Calculated properties

| compound | space group | system | theory | surface energy [J m⁻²] |
|---|---|---|---|---|
| Sr2PdO3 | Immm | (010)-oriented surface, 4.0 Å thick | CHGNet 0.3.0 (machine-learned potential) | 0.6 |